Simulation summary

rhombohedral Cs5LiSbAs in #160 / PET-OMat-S (machine-learned potential) / bulk modulus 11 GPa
orthorhombic MnPbSb2O8 in #65, lattice fixed to that of MnSnSb2O8 / SevenNet-l3i5 (machine-learned potential) / bulk modulus 173 GPa